Compound & Space group & Method & Remark & Harmonic mean of the directional hole effective masses [mₑ] \\
\hline
Rb$_{2}$ZrClI$_{3}$Br$_{2}$ & Cm & r2SCAN meta-GGA & doubtful & 1.058 \\
Cs2SrRuO6 & Fm-3m & r2SCAN meta-GGA & doubtful & 3.780 \\